Simulation summary

Formula	Space group	Functional	Result
NaCaAlF6	P321	r2SCAN meta-GGA	stiffness matrix element C11 96.8 GPa; stiffness matrix element C12 44.3 GPa; stiffness matrix element C13 54.5 GPa; stiffness matrix element C33 88.6 GPa; stiffness matrix element C44 33.4 GPa; stiffness matrix element C14 4.7 GPa
PaS3	P21/m	r2SCAN+rVV10	stiffness matrix element C44 27.6 GPa; stiffness matrix element C55 31.1 GPa; stiffness matrix element C66 21.8 GPa; stiffness matrix element C15 14.7 GPa; stiffness matrix element C25 12.0 GPa; stiffness matrix element C35 32.5 GPa